| compound | functional | lowest-energy charge state for a mid-gap Fermi level [e] |
|---|---|---|
| an adatom of Zn on free-standing monolayer 2H-WSe2 | r²SCAN+rVV10 | 0.00 |